rev-vdW-DF2 gives I2/RhSi(011) (MnP-type, b < a < c setting, Si-terminated) with 8.8 Cl/nm² preadsorbed (cell cross-section 1.58 nm^2) a closest I(ads)–Rh(surf) contact of 2.72 Å and an internal I-I bond length of the adsorbate of 2.92 Å.